DFT results

rev-vdW-DF2//r2SCAN+rVV10 run on F-Si(100) surface (2×1, 1 F on each dimer atom), etch step (*Si)2(*SiF)Si• + Br2(g) → (*Si)2(*SiF)SiBr + Br(g) (the dangling bond taking Br from Br2), simulation box with 1.18 nm² in-plane area (remark: not checked against measurements; other bonds change too; without the halogen atom's spin-orbit coupling) finished: net energy change from isolated reactants to isolated products = -1.20 eV, reaction energy from separated reactants to adsorbed products = -2.90 eV
PBEsol run on rocksalt titanium mononitride (Fm3̄m), Zr on the Ti site (Zr(Ti)) (remark: not checked against measurements) finished: relaxation volume ΔV_rel = 5.6 Å³, biaxial strain coefficient of the formation energy, (001) plane, tensile strain positive = -169 meV/%, ∂E_form/∂ε for [100] uniaxial loading with free lateral relaxation, tensile strain positive = -70 meV/%
HSE06 on r2SCAN+rVV10 geometries run on (010) 180° domain wall in orthorhombic Pca21 HfO₂, tetragonal pattern retained, polar layers in registry, +2% biaxial strain perpendicular to the polar axis (remark: not checked against measurements) finished: calculated energy band gap (of a single domain, on the supercell's k-mesh) = 6.11 eV, calculated energy band gap (with the walls, on the supercell's k-mesh) = 6.07 eV, VBM position relative to the single-domain VBM = 0.04 eV, ΔE_CBM (vs. single domain) = 0.01 eV
r2SCAN run on interstitial H in amorphous In2O3, charge -1, as a hydroxyl whose O is bonded to In at 2.13 Å, In at 2.29 Å, In at 2.36 Å, with the next O 1.66 Å from H (remark: a learned potential made the glass; this method's wavenumbers just missed their lab check) finished: ν_O-H (harmonic) = 3082 cm⁻¹, O-H bond length = 0.997 Å, Bader charge of the hydrogen atom = 0.62 e
HSE06 run on 4H-silicon carbide, interstitial Li (Liᵢ), lowest-energy state along the hop path (remark: a rival form or path lies close; not checked against measurements) finished: Ω_rel for q = +1 with E_F at the valence-band maximum = 4.6 Å³, V_rel (q = +1, E_F = CBM) = 5.0 Å³
RPBE + transition-state theory with r2SCAN vibrations run on tantalum disilicide (TaSi₂) (P6₂22), Si-rich by 0.2 at.% (remark: the same calculation in r2SCAN missed its lab check on diffusion in compounds; a lower path may exist) finished: E_a of the formula-unit net-transport diffusivity (not tracer) at 300 °C, ⊥ c = 4.89 eV, log10 D of whole formula units (D in cm²/s, net transport, not tracer) at 100 °C, perpendicular to the c axis = -66.7, log10 D of whole formula units (D in cm²/s, net transport, not tracer) at 300 °C, perpendicular to the c axis = -44.1, log10 D of whole formula units (D in cm²/s, net transport, not tracer) at 400 °C, perpendicular to the c axis = -37.7
harmonic transition-state theory on optB88-vdW//rev-vdW-DF2 run on the reaction CH2OH* → CH2* + OH* on Si-terminated tetragonal MoSi2(112) (remark: the same calculation in rev-vdW-DF2 missed its lab check on barriers) finished: log10 of the forward rate constant in s⁻¹ at 200 °C = 3.2, log10 of the forward rate constant in s⁻¹ at 300 °C = 4.8, log10 of the forward rate constant in s⁻¹ at 400 °C = 5.9, log10 of the reverse reaction rate per site in s⁻¹ at unit coverages and 300 °C = -7.5
optB88-vdW//rev-vdW-DF2 run on elementary step CH₃CHCH₃* → CH₃CCH₃* + H* at the Co/Si-terminated (100) surface of CoSi (remark: not checked against measurements) finished: energy change of the surface reaction, each species adsorbed on its own = 0.37 eV
LAK on r2SCAN geometries run on amorphous mixed oxide of indium, gallium and zinc in the atomic proportions 2:1:1, In atom (bonded to 5 O; 3.30 Å from the defect) at an O vacancy holding two H (charge +2; as one H on metal and a hydroxyl; the missing O was bonded to 3 In and 1 Zn; nearest metals Zn at 1.8 Å, In at 2.1 Å, In at 2.4 Å, In at 2.4 Å and Ga at 3.8 Å) (remark: such values missed their lab check, which had only other elements; a learned potential made the glass) finished: ¹¹⁵In nuclear quadrupole coupling constant (C_Q) = 191 MHz
r2SCAN+rVV10 on rescaled rev-vdW-DF2 geometries run on C_Al in RuAl(110) (Al/Ru-terminated, site depth 4.2 Å), relaxed C position: off-site (remark: the same calculation in rev-vdW-DF2 missed its lab check on pure metals; the slab may have a lower magnetic state) finished: ΔE_f(C_Al) vs. CH₄(g) − 2 H₂(g) and solid Al = 5.19 eV
LAK on r2SCAN geometries run on amorphous mixed oxide of indium, gallium and zinc in the atomic proportions 5:1:6, In atom (bonded to 5 O at 2.03 to 2.20 Å), melt-quench model no. 3, without defects (remark: such values missed their lab check, which had only other elements; a learned potential made the glass; the sign means little, as η is near 1) finished: ¹¹⁵In nuclear quadrupole coupling constant (C_Q) = 188 MHz
ωB97M-V//ωB97X-D3(BJ) run on gaseous TiCl3(OAc), name: (acetato)trichlorotitanium finished: contribution of chlorine 3p atomic orbitals to the molecular orbital that loses an electron on vertical ionization = 99 %, RMS radius of the orbital vacated by vertical ionization = 2.1 Å
rev-vdW-DF2//r2SCAN+rVV10 run on Sb(SiMe3)3 adsorbed on α-cristobalite SiO2(101) with 4.9 single silanols per nm², molecularly adsorbed at 0.61 per nm² (remark: the same calculation in r2SCAN+rVV10 missed its lab check) finished: E_ads (negative for stable adsorption) = -0.82 eV
r2SCAN-D4/SMD//B3LYP-D4 run on the aqueous cleavage of the Si-Si bond of SiH(OSiH3)(SiH3)-SiH3 (a cluster model of silicon's native oxide) by F⁻, 3 further explicit waters, etchant at 1 mol/L, associative path (remark: this method missed its lab check; no saddle was found, so a constrained structure stands in for it) finished: relative Gibbs energy of TS1 (Si-F formation, 25 °C, separated reactants taken as zero) = 44.2 kJ mol⁻¹, ΔG‡ of TS2 (Si–Si scission, 25 °C) measured from the separated reactants = 67.3 kJ mol⁻¹, free energy of the Si–O bond-forming transition state TS3 relative to the isolated reactants at 25 °C = 69.0 kJ mol⁻¹
ωB97M-V/SMD//B3LYP-D4 run on the first intermediate in the aqueous cleavage of the Si-Sn bond of Si(OH)3-SnH3 (a cluster model of SiGeSn) by HF, 3 further explicit waters, etchant at 1 mol/L, associative path; at this point: adduct finished: Wiberg bond index of the Si–Sn bond to the leaving group = 0.85, net atomic charge of the silicon centre from intrinsic atomic orbitals = 1.53 e, IAO charge q(Sn) of the leaving atom = 0.36 e, Wiberg bond index (WBI) for the new Si-F bond = 0.46
ωB97X-D3(BJ) run on gaseous InMe2(OMe)⁻, doublet, anion of: methoxodimethylindium finished: length of the shortest bond between central In and ligand C = 2.211 Å, max. central atom-ligand distance d(In-C) = 2.223 Å, indium–oxygen distance = 2.104 Å, carbon–indium–carbon angle = 113 deg, smallest C–In–O bond angle = 102 deg, largest angle subtended at In by C and O = 104 deg
PBEsol run on wurtzite Ga₀.₇₅Sc₀.₂₅N alloyed with Al at 25% of the cation sites, unstressed, disorder represented by a single Ga₂₄Sc₁₂Al₁₂N₄₈ quasirandom cell finished: unit-cell dimension a = 3.254 Å, c-axis lattice constant = 5.132 Å
LAK on r2SCAN geometries run on amorphous oxide of Ga and Zn in the atomic ratio 5:1, interstitial H (charge 0; as H on metal; nearest metals Zn at 1.8 Å, Zn at 2.3 Å, Ga at 2.5 Å, Ga at 2.9 Å and Ga at 3.1 Å) (remark: not checked against measurements; a learned potential made the glass; this form is never the stable one in HSE06) finished: RMS field spread σ_B of the whole In, Ga and H EPR hyperfine pattern about its center of gravity = 21.1 mT, rms EPR linewidth ΔB_rms (whole pattern, In, Ga and H hyperfine structure, top-contributing nucleus left out) = 2.4 mT, spin PR (fraction of the ~170-atom supercell) = 0.024
PBEsol run on Cu at the Σ11 (113)[11̄0] STGB in fcc Rh, GB solute coverage = 1.19 atoms nm⁻² (remark: the same calculation in r2SCAN missed its lab check) finished: minimum segregation energy over all sites, relative to the most stable bulk Rh site (negative if bound) = -0.15 eV
RPBE//rev-vdW-DF2 run on Mo(321) with adsorbed Al(CH₃)Cl₂ (remark: the same calculation in rev-vdW-DF2 missed its lab check; some starts fell apart, so it may be short-lived) finished: adsorption energy (negative values indicate binding) = -1.82 eV, E_f (vs. Al(s), CH₄(g), HCl(g), H₂(g)) = -3.24 eV
DD-RSH-CAM run on diamond-cubic germanium (Fd3̄m), substitutional Ti impurity (Ti(Ge)) (remark: a charge may not be stable; a further charge may be stable; this method missed its lab check) finished: lowest stable defect charge state = -2 e
r2SCAN+rVV10 run on clean GaN(101̄0) surface, etch step COF2(g) → COF (on 1 Ga and 1 N) + F (on 1 Ga) (COF2 breaking its C-F bond), simulation box with 0.99 nm² in-plane area (remark: the saddle covers only a later part of the step) finished: Δμ_z per cell (TS − initial surface, z pointing out of the surface) = -0.37 e Å
HSE06 on r2SCAN geometries run on amorphous mixed oxide of indium, gallium and zinc in the atomic proportions 4:1:1, O atom (bonded to 2 In and 1 Zn; 3.67 Å from the defect) at interstitial H (charge -1; as H on metal; nearest metals In at 1.9 Å, In at 2.0 Å, Ga at 2.8 Å, In at 3.0 Å and In at 3.1 Å) (remark: such values missed their lab check; a learned potential made the glass; usually not the lowest form at this charge) finished: ¹⁷O quadrupole coupling constant (C_Q) = 5.67 MHz
r2SCAN run on InP (F-43m) with 6.25% of the In atoms replaced by Sn (1.2×10²¹ cm⁻³), regular array of uncharged dopant atoms, r2SCAN+rVV10-optimized cell of the undoped host, spin-orbit effects omitted (remark: not checked against measurements) finished: doping-induced valence band edge shift (aligned at the host cores) = -0.061 eV, VBM spectral weight = 99 %, VBM weight on Sn = 1.0 %, conduction-band shift ΔE_c relative to the undoped crystal, aligned at the host cores = -0.177 eV, spectral weight retained by the conduction band edge = 93 %, proportion of the CBM wavefunction residing on Sn = 5.8 %
HSE06//r2SCAN+rVV10 run on initially clean amorphous InGaZnO₄ with 3.4 O atoms per nm² each replaced by 2 F, periodic surface cell, 1.16 nm² in area (remark: a rebuilt layer, which a real surface needn't reach; one patch of a glass that a learned potential made) finished: energy of the highest occupied electronic state in the slab's upper half, with the vacuum level at zero = -8.69 eV, LUMO level of the upper half of the slab relative to vacuum = -4.50 eV
r2SCAN+rVV10 run on vacant O site near the boundary between non-crystalline HfO₂ and non-crystalline InGa₃Zn₂O₈, 0.7 Å into the amorphous InGa3Zn2O8 from interface 1, total charge 0, reaction: the O vacancy + H2 → 2 H on its cations (remark: one path at one site in one model; an end point may not be fully relaxed; the products have a lower arrangement; not checked against measurements) finished: ΔE_rxn = 1.01 eV
scalar-relativistic PBE0 run on isolated neutral Br–Kr atom pair, ΔE = E_pair − ΣE_atom, lowest electronic state identified (remark: not checked against measurements) finished: potential energy of interaction with the atoms 1.3 Å apart = 53.50 eV, potential energy of interaction with the atoms 1.4 Å apart = 36.93 eV, potential energy of interaction with the atoms 1.5 Å apart = 25.96 eV, potential energy of interaction with the atoms 1.6 Å apart = 18.63 eV, potential energy of interaction with the atoms 1.8 Å apart = 9.301 eV, potential energy of interaction with the atoms 2 Å apart = 4.515 eV
rev-vdW-DF2 run on single Ta atom on freestanding pristine monolayer TaS₂ in the 1H phase (remark: the same calculation in r2SCAN+rVV10 missed its lab check) finished: binding energy at the most stable site, relative to the free atom (positive = bound) = 7.34 eV, penetration transition-state energy vs. free atom = -4.65 eV, formation energy at the most stable site, referenced to bulk Ta = 0.92 eV, energy relative to bulk Ta at the transition state for passing through = 3.61 eV
r2SCAN+rVV10 run on one tantalum atom on a suspended hexagonal BN single layer with a four-atom nanopore centred on a missing N site, its three neighbours also missing (remark: not checked against measurements; the atom falls into the opening, which then holds it; leaving the opening costs more) finished: penetration barrier through the sheet from the landing site = 0.00 eV
ωB97M-V without VV10//ωB97X-D3(BJ) run on gaseous AlBr, name: aluminium monobromide finished: magnitude of the dipole moment = 1.96 D
RPBE run on scandium monosilicide (ScSi) (Cmcm), scandium–silicon divacancy (remark: the same calculation in r2SCAN missed its lab check on diffusion in compounds; a lower path may exist) finished: a-axis diffusion barrier = 1.84 eV, Q_a (E_f + E_m), stoichiometric crystal at 300 °C = 4.95 eV, E_m along b = 1.95 eV, Q_b (formation plus migration), stoichiometric composition at 300 °C = 5.06 eV
HSE06 run on a regular C-C bond near the interface of SiO2 on the polar faces of 4H-SiC (model 4), 1.1 Å into the 4H-SiC from interface 1, the Si face, (0001), of 4H-SiC against SiO2, at a site bonded to 1 C + 3 Si (remark: one site in one model; the defect moves or rebonds away from this site; this method missed its lab check) finished: effective electron correlation energy, U_eff, of the defect in charge state +1 = -1.96 eV, effective electron correlation energy, U_eff, of the defect in charge state 0 = 5.24 eV